Calculated properties

Within DFT-LDA, a (1 1 0)-oriented surface of Na$_4$H$_3$F (P4/mmm) (9.6 Å thick layer) is found to have an electron affinity χ of 1.15 eV.

Within DFT (PBE), B20 NiSi (P213) (remark: doubtful: it includes the strain energy of another functional's geometry) is found to have an E$_f$ of -0.40 eV atom⁻¹. Experiment gives NiSi (Pnma) a formation enthalpy of -20.5 kcal/mol, or -0.444 eV/atom (298 K).

Within PET-OMat-S (machine-learned potential), PbSiGe2 (P-4m2) is found to have an average volume per atom of 27.1 Å3/atom.

Within PET-OMat-S (machine-learned potential), HfZr$_7$C$_5$N$_3$ (Cm) is found to have an aggregate shear-wave velocity V$_S$ of 4.638 km/s and a Debye temperature Θ$_D$ from the average sound velocity of 655.1 K.

Within PET-OMat-S (machine-learned potential), Ta$_3$Ge$_4$Si$_2$ (C2) is found to have a frequency of the lowest Γ-point optical mode (negative values denote imaginary frequencies) of 89.55 cm^-1.

Within r2SCAN meta-GGA, a (11$\bar{2}$0)-oriented surface of trigonal strontium digermanide (10.3 Å thick layer) is found to have a mean nearest-neighbour distance of 2.763 Å, a height difference between the highest and lowest nuclei in the film of 8.613 Å and a minimum nearest-neighbour distance of 2.474 Å.

Within SCAN, the neutral H interstitial (H$_{i}$) in ordered Sn$_{0.5}$Si$_{0.5}$O$_2$ (C222$_1$) (24-atom host supercell) is found to have a total spin magnetic moment of the cell of 1 Bohr magnetons and a highest spin moment of any atom of 0.418 Bohr magnetons.

The (100) surface of orthorhombic PtSi (Pnma) (13.9 Å film) was studied in revPBE (remark: doubtful: it includes the strain energy of another functional's geometry), where its E$_{surf}$ equals 1.26 J m⁻².

LaYO$_3$ (lanthanum yttriate) (P3m1) was studied in HSE06@PBE, where its computed bandgap equals 5.94 eV.

A (0 1 0)-oriented surface of TiNb$_2$CN$_2$ (Imm2) (6.5 Å thick layer) was studied in optB88-vdW, where its density of states within about 0.2 eV of the Fermi energy equals 0.397 states/eV per atom.

Within DFT (PBEsol), a (0 1 0)-oriented surface of IrCS$_4$ (P2$_1$/c) (8.5 Å thick layer) is found to have a mean nearest-neighbour distance of 1.875 Å, a height difference between the highest and lowest nuclei in the film of 7.584 Å and a minimum nearest-neighbour distance of 1.577 Å.

K$_2$Se (dipotassium selenide) (I4/mmm) ((001) biaxial strain, ε$_∥$ = +1.5%) was studied in BLYP+D3(BJ), where its computed largest energy gap near the Fermi level equals 2.213 eV and its computed E$_{LUMO}$ − E$_{HOMO}$ equals 2.213 eV.

Within DFT (PBE), a (111)-oriented film of Fe (elemental iron) (around 10 Å in thickness) is found to have a magnetic moment per atom of 0.99 μB per atom.

Within optB88-vdW, a (1 1 0)-oriented surface of tetragonal lanthanum carbide (I4/mmm) (16.5 Å thick layer) (remark: doubtful: it includes the strain energy of another functional's geometry) is found to have an E$_{surf}$ of 0.86 J m⁻².

Within DFT (PBEsol), a P dopant on an O site (P$_{O}$) (site 3 of 3) in TiV$_3$O$_8$ (Cmmm) (1-in-16 replacement) is found to have a substitutional energy of 5.66 eV.

A (0 0 1)-oriented surface of Ge (germanium) (17.3 Å film with H-terminated surfaces) was studied in RPBE, where its electron affinity χ equals 3.98 eV.